Calculated properties

## WRh3 in P63/mmc
M06-SX results
D(E) averaged from about 0.4 eV below to about 0.4 eV above E_F: 0.439 states/eV per atom

## Ba2Pt5Au5 in Pmmm, Ag substituting for Au (6-fold site), 1 in 10
r²SCAN+SOC results
D(E) averaged from about 0.4 eV below to about 0.4 eV above E_F: 0.440 states/eV per atom

## SrGeF, film, in (11-20) orientation,, thickness: approx. 8 Å, indexing: ordered cell, substitution: Si for outermost Ge
BLYP results
VBM depth below vacuum: 2.6 eV

## Sb3AsS6 in Pmc21, #26
r²SCAN+D3(BJ) results
cell volume per atom: 24 Å³/atom

## Nb4GeSe8 in P-1
r²SCAN+rVV10 results
lattice parameter a: 3.491 Å
lattice parameter b: 6.029 Å
c lattice constant: 13.80 Å

## Ba2CN2I2 in C2/m, neutral C-on-I antisite, 28-atom cell, from the pure elements
HSE06 hybrid DFT results
remark: doubtful: it includes the strain energy of another functional's geometry
formation energy E_f: 7.4 eV

## Zr3Mn3Ge2Si in P-62m, (10-10) surface, 5.7 Å film
HSEsol results
net magnetization: 1.1 μB per atom

## W5Mo (101) in P4/mmm, #123, d_slab = 12.0 Å
r2SCAN meta-GGA results
mean NN distance: 2.665 Å
z_max − z_min of the slab's atomic positions: 10.61 Å
smallest interatomic separation: 2.582 Å

## HgSnSe in P3m1
HSE06 hybrid DFT results
E_form: -0.2 eV/atom

## Al2GeTe (110) in I-42d, #122, d_slab = 6.3 Å
HSE06 hybrid DFT results
surface energy per unit area: 0.7 J/m²

## chalcopyrite CuGaS2, indium substituting for gallium, 1 in every 8 substituted
r2SCAN meta-GGA results
calculated largest eigenvalue gap in the neighborhood of the Fermi level: 1.129 eV
calculated highest occupied to lowest unoccupied eigenvalue gap: 1.129 eV
expt.: undoped CuGaS2 (chalcopyrite, I-42d): band gap = 2.4 eV (300 K)

## Ca3Cu6As3Sb2P in P31m
r2SCAN meta-GGA results
D(E) averaged from about 0.4 eV below to about 0.4 eV above E_F: 0.552 states/eV per atom

## Ca2MgZn4Ge3 in P-4m2, #115, neutral magnesium antisite on the calcium site, 30-atom cell, chemical potentials of the pure elements
GAM results
remark: doubtful: it includes the strain energy of another functional's geometry
formation energy E_f: 1.4 eV

## La4BiAs2Se in P2/m, #10, manganese substituting for bismuth, 1 in every 4 substituted
r2SCAN meta-GGA results
lattice parameter a: 7.684 Å
lattice parameter b: 4.414 Å
c lattice constant: 7.718 Å
mean distance between the dopant and its 6 nearest neighbours: 3.180 Å
change in cell volume per atom: -1.071 %

## MoPd4 in I4/m, #87, neutral molybdenum antisite on the palladium site, supercell of 30 atoms
r2SCAN meta-GGA results
D(E) averaged from about 0.4 eV below to about 0.4 eV above E_F: 0.771 states/eV per atom

## Sc2PdAu in P4/mmm, Hf substituting for Sc, 1 in 16
HSE06 hybrid DFT results
ΔE_sub: 0.7 eV

## PdNi2InSb in P3m1, #156
PET-OMat-S (machine-learned potential) results
second-order elastic constant C44: 44.43 GPa
isotropic Poisson ratio (VRH): 0.343
longitudinal sound velocity v_l (polycrystalline): 4.392 km s⁻¹
S-wave velocity of the polycrystalline material: 2.149 km s⁻¹
Debye temperature derived from elastic moduli: 280.2 K

## MgSe2 in Pnnm, #58, neutral selenium antisite on the magnesium site, supercell size: 24 atoms, chemical potential limit: Se-rich
PBEsol+D3(BJ) results
remark: doubtful: it includes the strain energy of another functional's geometry
formation energy E_f: 1.4 eV

## Hf4ZrSe6Te4 in P3m1, As substituting for Te (site 2 of 4), 1 in 12
r2SCAN meta-GGA results
remark: doubtful: it includes the strain energy of another functional's geometry
ΔE_sub: 1.1 eV

## In3GaAs3Sb in R3m, #160, iron substituting for gallium, 1 in every 4 substituted
B3LYP results
remark: doubtful: the moment doesn't fit the electron count, so bands are partly filled on this k-mesh
calculated highest occupied to lowest unoccupied eigenvalue gap: 0.000 eV
total magnetization of the cell: 4.75 Bohr magnetons
maximum spin magnetic moment on a single atom: 3.647 Bohr magnetons

## WAs in I41md, #109
r2SCAN meta-GGA results
lattice parameter a: 3.356 Å
c lattice constant: 11.54 Å
mass density: 13.22 g/cm^3
mean NN distance: 2.555 Å
smallest interatomic separation: 2.555 Å

## Pb3Sn3S4Se2 in P3m1, #156, neutral lead antisite on the selenium site (next to 6 Sn), 36-atom cell, chemical potentials of the pure elements
HSE06 hybrid DFT results
remark: doubtful: it includes the strain energy of another functional's geometry
formation energy E_f: 2.5 eV

## La2Au4Ag3 (001) in Fmmm, #69, d_slab = 21.7 Å
HSE12 results
WF: 3.7 eV

## Na2AgTlF6 in R3, #146, tin substituting for thallium, 1 in every 4 substituted
r²SCAN+rVV10 results
calculated largest eigenvalue gap in the neighborhood of the Fermi level: 1.049 eV
calculated highest occupied to lowest unoccupied eigenvalue gap: 0.000 eV